Simulation summary

| formula | system | functional | remark | total-energy change per pair of compensating surface charges, relative to the bare film, with H₂O consumed (negative if favored) [eV] |
|---|---|---|---|---|
| a free-standing (101) film of 8 cation layers cut from polar orthorhombic (Pca21) Hf0.5Zr0.5O2 | polar axis c, Hf and Zr in alternate planes, 1×2 cell, with 1 × (OH⁻ added on the positive face and H⁺ added on the negative face) per 74 Å² cell | r2SCAN+rVV10 | not checked against measurements; includes the effect of the field from its faces' net charge; the bare film is only metastable | -3.749 |